PBEsol+SOC run on cubic Ni7 Ta1 [Fm-3m] finished: mean density of states in a window of roughly ±0.2 eV centred on EF = 1.312 states/eV per atom, maximum magnitude of the site-projected orbital moment = 0.030 μ_B
r²SCAN run on tetragonal In2 Mg1 Pd5 [I4/mmm] finished: mean density of states in a window of roughly ±0.2 eV centred on EF = 0.348 states/eV per atom, C11 = 226.3 GPa, C12 = 53.40 GPa, C13 = 119.5 GPa, C33 = 186.0 GPa, C44 = 62.61 GPa
SCAN run on trigonal Pb1 S2 Se2 W1 [P-3m1] finished: mean density of states in a window of roughly ±0.2 eV centred on EF = 0.362 states/eV per atom
GGA-PBEsol run on monoclinic Al2 Fe6 N1 P1 [C2/m] finished: mean density of states in a window of roughly ±0.2 eV centred on EF = 0.891 states/eV per atom, spin polarisation near the Fermi level = -37.00 %, highest spin moment of any atom = 1.780 μ_B
AM05 run on A15 Nb3Si [Pm-3n], +1.6% uniaxial strain along [001] finished: mean density of states in a window of roughly ±0.2 eV centred on EF = 1.266 states/eV per atom
vdW-DF-C09 run on La2OsIrSi4 [Amm2] finished: mean density of states in a window of roughly ±0.2 eV centred on EF = 0.446 states/eV per atom
GGA-PBEsol run on cubic Cu1 Nb6 Ni1 [Pm-3] finished: mean density of states in a window of roughly ±0.2 eV centred on EF = 1.309 states/eV per atom, modulus of rigidity (Hill average) = 80.93 GPa, Young's modulus E in the Hill approximation = 212.7 GPa, C11 = 357.9 GPa, C12 = 106.7 GPa, C44 = 59.86 GPa
r²SCAN+rVV10 run on rhombohedral Ga4 Rh2 Sc1 [R-3m] finished: mean density of states in a window of roughly ±0.2 eV centred on EF = 0.439 states/eV per atom